We ran optPBE-vdW on Ca2Ag [#140] and found that its DOS within ~0.4 eV of EF is 0.802 states/eV per atom.